DFT results

Q: What does rev-vdW-DF2 give for Mo(CH3)F5* dissociation into MoF5* and CH3* on Mo(321) (remark: further bonds break past the saddle)?
A: The Mo-C distance in the transition state (breaking bond) is 2.50 Å, the magnitude of the transition state's imaginary frequency (rigid slab) is 35 cm-1, the net Bader charge on the adsorbate in the transition state is -1.82 e and the zero-point correction to the forward barrier is -0.01 eV.